Calculated properties

A Lu_La center (site 2 of 2) in Ge4 La3 Pt2 [#12] (doped with 16.7% lutetium) was studied in optB88-vdW, where its mean density of states in a window of roughly ±0.4 eV centred on E_F equals 0.503 states/eV per atom.

Within DFT-r2SCAN, a neutral Ti vacancy (site 4 of 4) in Ti4TaRu3Al2 [P4mm] (40-atom cell) is found to have a mean density of states in a window of roughly ±0.4 eV centred on E_F of 0.741 states/eV per atom.

ordered GeS₀.₃₇₅Se₀.₁₂₅Te₀.₅ [#8] was studied in DFT-HSE06, where its formation energy equals -0.09 eV/atom.

A neutral La vacancy (site 1 of 2) in La2Cd2PSbO2 [P4mm] (32-atom cell, from the pure elements) was studied in DFT (LDA) (remark: doubtful: it includes the strain energy of another functional's geometry), where its ΔE_f equals 6.16 eV.

A (11-20) film of BaMoF6 (about 11 Å thick (on the ordered crystal's own axes), with H for the outermost F) was studied in DFT-r2SCAN, where its electron affinity equals 5.20 eV.

Hf1 Mo1 Nb2 [#123] was studied in PET-MAD-S 1.6 (machine-learned potential) (remark: without LO-TO splitting), where its highest phonon wavenumber at q = 0 (without LO–TO splitting) equals 215 1/cm.

Within DFT-HSE06, Ba1 Ho2 O5 Pd1 [#127] is found to have a net spin moment of 0.89 μ_B/atom.

Within HSE03, the (100) surface of Zr3FeCu [C2/m] (7.8 Å film) is found to have a calculated electronic band gap of 0.00 eV.